Calculated properties

Task: estimate the hybrid DFT (HSE06) result for NiVO4 (space group C2/c).
Answer: ΔE_f -1.8 eV per atom

Q: What does HSE06+D3 give for Sb₂Se₂Te (space group R3m)?
A: The ΔE_f is -0.2 eV per atom.

Task: estimate the DFT (r2SCAN) result for CaTb2S4 (space group Fd-3m).
Answer: ΔE_f -2.4 eV per atom

Task: estimate the r2SCAN+rVV10 result for Bi₂IO₄Y (space group P4/mmm).
Answer: ΔE_f -2.2 eV per atom

Task: estimate the DFT (PBEsol) result for S₂Sc₃Se (space group Immm).
Answer: ΔE_f -1.9 eV per atom

Q: What does DFT (r2SCAN) give for InNi₂Zr₂ (space group P4/mbm)?
A: The ΔE_f is -0.5 eV per atom.

Task: estimate the r2SCAN+rVV10 result for CaCuN (space group P4/mmm).
Answer: ΔE_f -0.6 eV per atom

Q: What does r2SCAN+rVV10 give for CLa₄O₃ (space group Cmmm)?
A: The ΔE_f is -2.5 eV per atom.

Q: What does r2SCAN+rVV10 give for CuInSiTe₄ (space group I4̄)?
A: The ΔE_f is -0.2 eV per atom.

Task: estimate the DFT (r2SCAN) result for In₃Y₄ (space group R3̄).
Answer: ΔE_f -0.5 eV per atom

Q: What does r2SCAN+rVV10 give for La₂N₂S (space group C2/c)?
A: The ΔE_f is -1.8 eV per atom.

Task: estimate the hybrid DFT (HSE06) result for Ag₂S₂SeSn (space group Cmc2₁).
Answer: ΔE_f -0.3 eV per atom

Task: estimate the DFT (r2SCAN) result for Li₄P₂Sr (space group R3̄m).
Answer: ΔE_f -1.0 eV per atom

Q: What does r2SCAN+U give for MnGa(BO3)2 (space group P-1)?
A: The ΔE_f is -2.4 eV per atom.

Task: estimate the DFT (r2SCAN) result for LuO₂Sc (space group R3̄m).
Answer: ΔE_f -3.1 eV per atom

Q: What does hybrid DFT (HSE06) give for KGaPH (space group P3m1)?
A: The ΔE_f is -0.5 eV per atom.

Task: estimate the DFT (r2SCAN) result for Ca₄LaTe₅ (space group I4/m).
Answer: ΔE_f -1.9 eV per atom

Q: What does DFT (r2SCAN) give for BGdN₂ (space group R3̄c)?
A: The ΔE_f is -1.6 eV per atom.

Q: What does r2SCAN+U give for MnO₆Sr₂Ti (space group Fm3̄m)?
A: The ΔE_f is -3.0 eV per atom.

Q: What does DFT (r2SCAN) give for B₂ReTi₂ (space group P4/mbm)?
A: The ΔE_f is -0.9 eV per atom.

Task: estimate the DFT (r2SCAN) result for V4C3 (space group Cmmm).
Answer: ΔE_f -0.6 eV per atom

Task: estimate the r2SCAN+rVV10 result for Bi₂Se₆Sn₃ (space group R3̄m).
Answer: ΔE_f -0.4 eV per atom

Task: estimate the DFT (r2SCAN) result for B₂EuS₄ (space group P2₁/c).
Answer: ΔE_f -1.1 eV per atom

Task: estimate the DFT (r2SCAN) result for Mo₄Sc₃ (space group R3̄m).
Answer: ΔE_f 0.2 eV per atom